Calculated properties

Within PBEsol, Sn5Mg in P-62m (under uniaxial strain of +0.75% in the [0001] direction) is found to have a min. optical phonon freq. at Γ (imag. as negative) of 25.66 1/cm.